DFT results

When the etch step (*O)SiF3 + HF(g) → *OH + SiF4(g) (HF breaking the last Si-O back bond; once the site has reacted with 1 HF) on amorphous SiO2 with an OH coverage of 4.1 nm⁻² (bonded neighbors of one Si in the initial state: F (1.56 Å), F (1.57 Å), F (1.57 Å), O (1.59 Å), lateral cell area 1.45 nm²) is calculated with RPBE//r2SCAN+rVV10 (remark: not checked against measurements; one patch of a glass that a learned potential made; one site of one small amorphous model; the surface is metastable, as it has a lower form), the initial-state adsorption energy E_ads (negative values indicate binding) is -0.39 eV, the ΔEr from isolated reactants to desorbed products is -0.47 eV, the most favorable ΔEr among the sites examined, with reactants and products both at infinite separation is -0.53 eV, the reaction energy from the separated reactants to the adsorbed products, before desorption is -0.05 eV and the ΔE_des of the gaseous product is -0.41 eV.